## bixbyite In2O3 (Ia-3), Zn on In's site, C2-symmetric In site, charge +3, 2 unpaired electrons, no free-carrier scattering, 1e20 defects/cm³
HSE06 (partly with r2SCAN force constants) + T-matrix and Boltzmann transport results
remark: the same calculation in r2SCAN missed its lab check on dopants that give free carriers; the defect's scattering is probably a little low; leaves out scattering by the defect's spin or reorientation; rough, as an atom is too loosely held to be harmonic
lattice thermal conductivity κ$_L$ at 200 K: 12.1 W/(m K)
lattice thermal conductivity κ$_L$ at 400 K: 6.85 W/(m K)
lattice thermal conductivity κ$_L$ at 600 K: 5.06 W/(m K)

## wurtzite aluminum nitride, Ru substituting for Al (Ru$_{Al}$), orientation-averaged, defect charge -2, spin moment 3 μ$_B$, concentration 1·10²⁰ cm⁻³, neglecting scattering by free electrons and holes
r2SCAN + T-matrix and Boltzmann transport results
remark: this method missed its lab check on dopants that give free carriers; the defect's scattering is probably a little low; leaves out scattering by the defect's spin or reorientation
lattice thermal conductivity κ$_L$ at 200 K: 142 W/(m K)
lattice thermal conductivity κ$_L$ at 400 K: 88.3 W/(m K)
lattice thermal conductivity κ$_L$ at 600 K: 66.8 W/(m K)

## wurtzite indium nitride, W substituting for In (W$_{In}$), defect charge +3, conc. 1E20 cm-3, w/o free-carrier scattering, directional avg.
HSE06 (partly with r2SCAN force constants) + T-matrix and Boltzmann transport results
remark: the same calculation in r2SCAN missed its lab check on dopants that give free carriers; the defect's scattering is probably a little low; from a small supercell, whose images affect the defect strongly
lattice thermal conductivity κ$_L$ at 200 K: 77.1 W/(m K)
lattice thermal conductivity κ$_L$ at 400 K: 42.6 W/(m K)
lattice thermal conductivity κ$_L$ at 600 K: 30.4 W/(m K)

## zinc-blende ZnSe (F$\bar{4}$3m), In substituting for Zn (In$_{Zn}$), q = +1, defect density 1×10²⁰ cm⁻³, without phonon-carrier scattering
HSE06 (partly with r2SCAN force constants) + T-matrix and Boltzmann transport results
remark: the same calculation in r2SCAN missed its lab check on dopants that give free carriers; the defect's scattering is probably a little low
lattice thermal conductivity κ$_L$ at 200 K: 23.2 W/(m K)
lattice thermal conductivity κ$_L$ at 400 K: 11.3 W/(m K)
lattice thermal conductivity κ$_L$ at 600 K: 7.11 W/(m K)